We ran DFT-PBEsol on ordered In0.8Ga0.2P in Imm2 and found that its effective mass of electrons is 0.06 m_e.
When KTlH2Cl4 in I422 is calculated with r2SCAN+SOC, the effective mass of electrons is 0.89 m_e.
We ran HISS on PbMgSnSe3 in Imm2 and found that its effective mass of electrons is 0.21 m_e.
When RbNaLi2Te2 in P4mm is calculated with WC, the effective mass of electrons is 0.24 m_e.
When Sb3AsO4F4 in P1 is calculated with DFT (LDA) (remark: doubtful), the effective mass of electrons is 0.80 m_e.
We ran r2SCAN+D3(BJ) on In6Te5S in Cm and found that its effective mass of electrons is 0.11 m_e.
We ran PBEsol+D3 on NaSr2LaTe4 in P2/m and found that its effective mass of electrons is 0.35 m_e.
We ran LDA (VWN) on CdHe2TiF6 in Fm-3m (remark: doubtful) and found that its effective mass of electrons is 7.06 m_e.
We ran OFR2 on AuSbS2 in P-1 (remark: doubtful) and found that its effective mass of electrons is 0.38 m_e.
We ran DFT-r2SCAN on RbPbSbCl6 in P312 and found that its effective mass of electrons is 0.81 m_e.
When Mg2HgZn5Te8 in P3m1 is calculated with SG4, the effective mass of electrons is 0.08 m_e.
We ran r2SCAN+D3(BJ) on In2Ga2STeSe2 in Pm and found that its effective mass of electrons is 0.18 m_e.
When Zn2Ga2O5 in R3m is calculated with r2SCAN+D4, the effective mass of electrons is 0.23 m_e.
When Li2MgZnAs2 in P-4m2 is calculated with DFT-r2SCAN (remark: doubtful), the effective mass of electrons is 0.18 m_e.
We ran DFT-r2SCAN on NaLiZrF6 in P312 (remark: doubtful) and found that its effective mass of electrons is 5.97 m_e.
We ran r2SCAN-L on SrCdS2O8 in R-3 and found that its effective mass of electrons is 0.60 m_e.